r2SCAN+rVV10 gives MnC18N5H16O4 (P-1, no. 2) (+3% uniaxial strain parallel to [001]) a lattice constant a of 6.156 Å, a lattice constant b of 6.494 Å, a lattice constant c of 12.10 Å, a density of 1.664 g/cm³, a mean distance to the nearest neighbour of 1.176 Å and a shortest distance from O to its first shell of neighbours of 1.310 Å. DFT (PBEsol) gives BaLaMn2S5 (P4/mmm, no. 123) (P = 4 GPa) a magnetic moment of 0.8 μB per atom. MACE-MPA-0 (machine-learned potential) gives MoRu5Si4 (P4/mmm, no. 123) a lowest optical phonon at the zone centre (negative if imaginary) of 64.55 cm⁻¹. PET-OMat-S (machine-learned potential) predicts that ordered Mg0.4Cd0.4Zn0.2S (Imm2, no. 44) has a lowest optical phonon at the zone centre (negative if imaginary) of 44.48 cm⁻¹. DFT-LDA predicts that Co3GaMn2S8 (R-3m, no. 166) (remark: not the ground state) has a magnetic moment of 0.7 μB per atom. rVV10 predicts that C6H4F4Br2P2 (P-1, no. 2) (P = 3 GPa) has a volume of 13 Å³ per atom. DFT-LDA gives AsIn3PSb (Pm, no. 6) a volume of 29 Å³ per atom. DFT-LDA gives Hf2SSe5Sn (Cm, no. 8) (remark: doubtful: it includes the strain energy of another functional's geometry) a formation energy of -1.0 eV per atom. PET-OMat-S (machine-learned potential) predicts that ordered Ga0.5Al0.5Bi (Pmm2, no. 25) ((001)-plane biaxial strain: -3%) has a volume of 33 Å³ per atom. DFT-LDA gives Ag12Al5Ga (P-62m, no. 189) (remark: doubtful: it includes the strain energy of another functional's geometry) a formation energy of -0.1 eV per atom. DFT (PBEsol) gives F6NNaRb2 (Fm-3m, no. 225) (remark: without LO-TO splitting) a highest zone-center phonon of 478 cm⁻¹. SOGGA11 gives Ruddlesden–Popper O7Sr3V2 a magnetic moment of 0.0 μB per atom. DFT (PBEsol) predicts that WY2 (I4/mmm, no. 139) has a density of states within about 0.2 eV of the Fermi level of 1.429 states/eV per atom and a mean Fermi velocity of 3.440 10⁵ m/s. PBEsol+DMFT gives Ni3Se2 (Cmcm) a largest lasting moment of a d shell in the paramagnet of 0.203 μB, a largest instantaneous moment of a d shell of 1.031 μB and a mass enhancement of the quasiparticles of 1.703. optPBE-vdW gives AgLi3Lu4S8 (P-3m1, no. 164) an electron effective mass of 0.54 electron masses. DFT (PBEsol) predicts that CrCu3Al2 (Cmmm) has a volume of 13 Å³ per atom. PET-OMat-S (machine-learned potential) predicts that Mn3Ta4 (I4/mmm, no. 139) has a formation energy of -0.2 eV per atom. OFR2 gives Ag2MgSSe3Si (Cm, no. 8) a volume of 24 Å³ per atom. CHGNet 0.3.0 (machine-learned potential) gives ordered MgZr0.5Ti0.5O3 (R3, no. 146) ((11-20)-plane biaxial strain: +1.2%) an energy relative to the unstrained cell of 2.039 meV/atom and a mean in-plane stress, positive in tension of 2.393 GPa. PET-MAD-S 1.6+D3(BJ) (machine-learned potential) predicts that AgH6IrLi2 (P-3m1, no. 164) ((0001)-plane biaxial strain: +1%) has a volume of 10 Å³ per atom. DFT-LDA gives Mn3Fe2Ni2 (R3m) a density of states within about 0.2 eV of the Fermi level of 1.570 states/eV per atom. DFT (PBEsol) gives Ni2PdAgIn2 (Amm2) a formation energy of -0.1 eV per atom. PBEsol+DMFT gives AsCr3 (Pm-3n, no. 223) a theoretical band gap of 0.0 eV. evGW@r2SCAN predicts that Cs2HfNa2S4 (C222, no. 21) has a theoretical band gap of 5.4 eV. r2SCAN+D3(BJ)+SOC gives Au4Hf (I4/mmm, no. 139) a volume of 18 Å³ per atom. DFT-LDA predicts that Pt2Zr2O (P4/mmm) has a volume of 15 Å³ per atom. DFT-LDA gives GaPu (Cmmm, no. 65) a formation energy of -0.4 eV per atom. DFT-LDA gives ORbSi (I4/mmm, no. 139) a density of states within about 0.2 eV of the Fermi level of 0.175 states/eV per atom. r2SCAN meta-GGA gives Cu12Si5 (R32, no. 155) a density of states within about 0.4 eV of the Fermi level of 0.271 states/eV per atom. PET-OMAD-S (machine-learned potential) gives WGe4C5 (R3m) a formation energy of 0.5 eV per atom. PET-MAD-S 1.6+D3(BJ) (machine-learned potential) predicts that C3H5Br5NNb (Pna21, no. 33) (lattice fixed to that of C3H5Cl5NNb) (remark: without LO-TO splitting) has a highest zone-center phonon of 3153 cm⁻¹. DFT (PBEsol) predicts that InPd2Zn (P4/mmm, no. 123) has a formation energy of -0.5 eV per atom.